Calculated properties

monoclinic ZrO2 in P21/c, Pb on Zr's site by DFT-r2SCAN => r$_{min}$(Pb–O), charge state q = 0 2.11 Å, off-center distance of the Pb dopant, charge state 0 0.04 Å
monoclinic HfO$_2$, lead substituting for hafnium by DFT-HSE06 (remark: this charge state isn't settled) => r$_{min}$(Pb–O), charge state q = +2 2.08 Å, off-center distance of the Pb dopant, charge state +2 0.20 Å, r$_{min}$(Pb–O), charge state q = 0 2.09 Å, off-center distance of the Pb dopant, charge state 0 0.04 Å, r$_{min}$(Pb–O), charge state q = -2 2.23 Å, off-center distance of the Pb dopant, charge state -2 0.11 Å
B-Ta2O5 in C2/c, Pb on Ta's site by DD-RSH-CAM => r$_{min}$(Pb–O), charge state q = -3 2.21 Å, off-center distance of the Pb dopant, charge state -3 0.20 Å